{"formula": "alpha-Al2O3", "sg": "R-3c", "case": "As on Al's site, net spin 1 μB at charge -3 and 0 μB at charge -4, in a metastable form at charge -4", "xc": "HISS", "remark": "one charge is never the lowest (negative U); an unsure charge correction; such values missed their lab check", "vertical excitation energy from the defect level to the CBM, initial charge state -4 [eV]": 3.27, "vertical transition energy for radiative hole capture, initial charge state -4 [eV]": 6.17}
{"formula": "amorphous indium gallium oxide with an atomic In:Ga ratio of 1:1", "case": "In atom (bonded to 6 O; 3.60 Å from the defect) at an O vacancy (charge +2; the missing O was bonded to 2 In and 1 Ga; nearest metals In at 2.3 Å, In at 2.4 Å, Ga at 3.3 Å, In at 3.4 Å and In at 3.6 Å)", "xc": "LAK on r2SCAN geometries", "remark": "such values missed their lab check, which had only other elements; a learned potential made the glass", "nuclear quadrupole interaction constant C_Q(¹¹⁵In) [MHz]": 175}